Q: What does r²SCAN+rVV10 give for a vacuum-separated Hf₀.₅Zr₀.₅O₂ (010) slab containing 6 cation planes and constructed from the nonpolar orthorhombic structure (space group Pbcn) (indexed on a 4.9 × 5.7 × 5.2 Å cell, Hf and Zr in alternate planes, with 1 H2O taken up on each face per 26 Å² cell) (remark: the same calculation in HSE06 missed its lab check; it may have no barrier to the lower form; sensitive to the arrangement of H; only metastable; the k-mesh can miss a band edge)?
A: The ionisation energy (from the bulk band edge, face with the higher vacuum level) is 7.87 eV and the ionisation energy (from the bulk band edge, face with the lower vacuum level) is 7.47 eV.

Q: What does one-shot HSE06 on r²SCAN+rVV10 orbitals and geometries give for a free-standing (111) film of 3 cation layers cut from polar orthorhombic (Pca21) HfO2 (polar axis c, with 4 H2O taken up on each face per 45 Å² cell) (remark: this method missed its lab check; some molecules are loosely bound and turn easily; sensitive to the arrangement of H; the k-mesh can miss a band edge)?
A: The ionisation energy (from the bulk band edge, polarization's positive face) is 6.27 eV and the ionisation energy (from the bulk band edge, polarization's negative face) is 8.73 eV.

Task: estimate the HSE06 on r²SCAN+rVV10 geometries result for a free-standing (100) film of 3 cation layers cut from tetragonal (P42/nmc) ZrO2 (indexed on a 3.6 × 3.6 × 5.2 Å cell, bare) (remark: not checked against measurements; the film left that phase as it relaxed, and what it became depends on the search; the k-mesh can miss a band edge).
Answer: ionisation energy (face with the higher vacuum level) 8.38 eV, ionisation energy (face with the lower vacuum level) 8.28 eV, electron affinity (face with the higher vacuum level) 2.90 eV, electron affinity (face with the lower vacuum level) 2.81 eV and calculated band gap (counting any surface states) 5.5 eV